Q: What does r2SCAN give for the V_Mg⁰ defect in MgPt₂In (I4/mmm, #139) (32 atoms per supercell, pure elements as reference) (remark: doubtful)?
A: The formation energy is 1.75 eV.

Task: estimate the HSE06 result for the Geᵢ⁰ defect in MgLa₂Ni₄Ge₃ (P-4m2, #115) (30 atoms per supercell, pure elements as reference) (remark: doubtful: it includes the strain energy of another functional's geometry).
Answer: formation energy 0.84 eV

Task: estimate the r2SCAN result for the V_O⁰ defect in strontium scandate (SrSc₂O₄) (Fd-3m, #227) (56 atoms per supercell, pure elements as reference) (remark: doubtful: it includes the strain energy of another functional's geometry).
Answer: formation energy 6.71 eV

Task: estimate the LDA result for a neutral Cs vacancy in Cs2SeF2Cl4 (I4/mmm) (36-atom cell, from the pure elements) (remark: doubtful: it includes the strain energy of another functional's geometry).
Answer: formation energy 6.14 eV

Q: What does SevenNet-0 (machine-learned potential) give for the Cd_Zn⁰ defect in Mg₃Cd₃Zn₂O₈ (C2/m, #12) (32 atoms per supercell, pure elements as reference)?
A: The formation energy is 0.88 eV.

Task: estimate the vdW-DF3-opt1 result for a neutral Se-on-Te antisite (site 7 of 7) in HgZn7SeTe7 (Pm) (32-atom cell, from the pure elements) (remark: doubtful: it includes the strain energy of another functional's geometry).
Answer: formation energy -0.25 eV

Task: estimate the PET-OMat-S+D3(BJ) (machine-learned potential) result for the V_P⁰ defect (site 1 of 3) in In₅GaP₆ (C2, #5) (36 atoms per supercell, pure elements as reference).
Answer: formation energy 2.05 eV

Q: What does SOGGA give for the Cd_Te⁰ defect (next to 6 Pb) in Pb₂CdSeTe₂ (P3m1, #156) (24 atoms per supercell, pure elements as reference)?
A: The formation energy is 2.03 eV.

Task: estimate the PBEsol+D3(BJ) result for the Ga_As⁰ defect (site 2 of 3) in Ga₄Al₂P₃As₃ (Pm, #6) (24 atoms per supercell, pure elements as reference) (remark: doubtful: it includes the strain energy of another functional's geometry).
Answer: formation energy 1.75 eV

Q: What does TM give for the Al_Pd⁰ defect in BaPd₂Al₉ (P6/mmm, #191) (24 atoms per supercell, pure elements as reference) (remark: doubtful: it includes the strain energy of another functional's geometry)?
A: The formation energy is 3.10 eV.

Task: estimate the PBEsol result for the Ruᵢ⁰ defect in SrRuP (P4/nmm, #129) (24 atoms per supercell, pure elements as reference).
Answer: formation energy 1.85 eV

Task: estimate the r2SCAN result for the Gaᵢ⁰ defect in GaBNP (P3m1, #156) (36 atoms per supercell, pure elements as reference).
Answer: formation energy 7.71 eV

Task: estimate the HSE06 result for the V_Al⁰ defect (site 3 of 6) in GaAl₆P₆As (R3m, #160) (42 atoms per supercell, pure elements as reference) (remark: doubtful: it includes the strain energy of another functional's geometry).
Answer: formation energy 5.67 eV

Q: What does r2SCAN give for a neutral F vacancy (site 1 of 2) in Cd4OF6 (P42/nmc) (44-atom cell, from the pure elements)?
A: The formation energy is 4.62 eV.

Task: estimate the HSE06 result for a neutral Cu interstitial in YCuAs2 (C2/m) (32-atom cell, from the pure elements) (remark: doubtful: it includes the strain energy of another functional's geometry).
Answer: formation energy 0.20 eV

Q: What does r2SCAN give for a neutral I vacancy (site 1 of 3) in CuI3 (P-1) (32-atom cell, Cu-rich)?
A: The formation energy is 0.24 eV.

Q: What does PBEsol give for neutral antisite vanadium on the Ru sublattice in VRu₂Zn (P4/mmm, #123) (32 atoms per supercell, pure elements as reference)?
A: The formation energy is 0.55 eV.

Q: What does r2SCAN+D3(BJ) give for the V_Sn⁰ defect (site 1 of 3) in ZrSn₃S₇Te (P3m1, #156) (36 atoms per supercell, pure elements as reference)?
A: The formation energy is 0.67 eV.

Q: What does MS-B86bl give for the V_Sc⁰ defect (site 3 of 3) in ordered ScTe₀.₂₅Se₀.₇₅ (Pmmm, #47) (32 atoms per supercell, pure elements as reference) (remark: doubtful: it includes the strain energy of another functional's geometry)?
A: The formation energy is -0.11 eV.

Task: estimate the MS0 result for the Mg_Sn⁰ defect in Mg₇InSn₂ (I4/mmm, #139) (30 atoms per supercell, pure elements as reference) (remark: doubtful: it includes the strain energy of another functional's geometry).
Answer: formation energy 1.54 eV

Task: estimate the AM05 result for the Oᵢ⁰ defect in RbAgSiF₆ (P312, #149) (27 atoms per supercell, pure elements as reference) (remark: doubtful: it includes the strain energy of another functional's geometry).
Answer: formation energy 1.60 eV

Task: estimate the HSE06 result for the V_Zr⁰ defect (site 2 of 2) in Hf₄Zr₂C₃N₃ (Pmm2, #25) (24 atoms per supercell, pure elements as reference) (remark: doubtful: it includes the strain energy of another functional's geometry).
Answer: formation energy 4.83 eV

Task: estimate the r2SCAN+rVV10 result for the Hᵢ⁰ defect in MoNi₈ (I4/mmm, #139) (supercell size: 27 atoms, chemical potential limit: Mo-rich) (remark: doubtful: it includes the strain energy of another functional's geometry).
Answer: formation energy -0.06 eV

Q: What does HSE06 give for the Si_Ni⁰ defect in Hf₂NiSi₃ (Fmmm, #69) (36 atoms per supercell, pure elements as reference) (remark: doubtful: it includes the strain energy of another functional's geometry)?
A: The formation energy is 3.70 eV.